First-principles data

formula  symmetry  method  calculated lowest direct bandgap [eV]
PtNiGeO5  Cc, no. 9  r2SCAN+U  1.52